First-principles data

- Sc2PtPd in P4/mmm, No. 123: LDA density of states within about 0.2 eV of the Fermi energy 0.629 states/eV per atom, mean magnitude of the group velocity on the Fermi surface 6.134 10⁵ m/s
- MgHfRuRh in F-43m: HSE06 density of states within about 0.2 eV of the Fermi energy 0.407 states/eV per atom, mean magnitude of the group velocity on the Fermi surface 7.724 10⁵ m/s, shear modulus (VRH average) 84.46 GPa, VRH-averaged elastic modulus E 217.8 GPa, single-crystal elastic constant C11 297.9 GPa, single-crystal elastic constant C12 109.1 GPa
- AgGaSe2 in R-3m, No. 166: PBEsol density of states within about 0.2 eV of the Fermi energy 0.356 states/eV per atom, mean magnitude of the group velocity on the Fermi surface 5.229 10⁵ m/s
- Fe3Co4Ge in P4/mmm, No. 123, at 8 GPa: PBEsol+SOC density of states within about 0.2 eV of the Fermi energy 0.799 states/eV per atom, largest local spin magnetic moment μ_spin 2.763 μ_B, largest orbital moment magnitude on any atom 0.071 μ_B
- ordered In0.25Ga0.75P0.25Sb0.75 in P3m1, No. 156, -1% uniaxial strain along [1-100]: mBEEF density of states within about 0.2 eV of the Fermi energy 0.066 states/eV per atom
- YPd2Ga in P63/mmc, No. 194, at 9 GPa: LDA density of states within about 0.2 eV of the Fermi energy 0.508 states/eV per atom
- TiAs in P-6m2, No. 187, -2% biaxial strain in the (0001) plane: LDA+SOC density of states within about 0.2 eV of the Fermi energy 1.271 states/eV per atom, largest local spin magnetic moment μ_spin 0.340 μ_B, largest orbital moment magnitude on any atom 0.011 μ_B
- Cr3Ge in Pm-3n, No. 223, -3% biaxial strain in the (001) plane: PBEsol density of states within about 0.2 eV of the Fermi energy 0.710 states/eV per atom, strain energy per atom 37.74 meV/atom, ⟨σ∥⟩ (tension positive) -18.36 GPa